Computed values

[r2SCAN] Cu on the Co site at the Σ11 (113)[1-10] symmetric tilt grain boundary of fluorite-structured CoSi2, boundary loaded with 1.07 solute atoms per nm² (remark: the solute's site lies off the boundary plane): minimum Cu–Si separation = 2.34 angstrom, minimum Cu–Co separation = 2.65 angstrom, change in grain boundary normal expansion with respect to the clean boundary = 0.01 angstrom
[r2SCAN] (110)-twinned MnP-type NiSi with Ni replaced by Cu at the twin boundary, boundary loaded with 1.47 solute atoms per nm²: minimum Cu–Si separation = 2.35 angstrom, minimum Cu–Ni separation = 2.59 angstrom, Bader charge on the copper solute = -0.13 e, change in grain boundary normal expansion with respect to the clean boundary = 0.03 angstrom
[r2SCAN] Si-site Cu in the (112)[1-10] symmetric tilt GB of MoSi2 (C11b), boundary loaded with 2.44 solute atoms per nm²: minimum Cu–Si separation = 2.17 angstrom, minimum Cu–Mo separation = 2.53 angstrom, Bader charge on the copper solute = -0.41 e, change in grain boundary normal expansion with respect to the clean boundary = -0.03 angstrom